First-principles data

[a search for surface states (r2SCAN)] rhombohedral aluminium carbide (No. 166), face: (1 1 0): calculated part of the energy gap E_g taken up by surface states = 0.45 eV, calculated intrusion of filled surface bands into the bulk gap = 0.00 eV, calculated energy depth to which empty surface states extend into the bandgap = 0.45 eV
[a search for surface states (r2SCAN)] tetragonal CdBe4Te5 (No. 82) (remark: may differ on a face or cut of like energy): calculated part of the energy gap E_g taken up by surface states = 0.34 eV, calculated intrusion of filled surface bands into the bulk gap = 0.00 eV, calculated energy depth to which empty surface states extend into the bandgap = 0.34 eV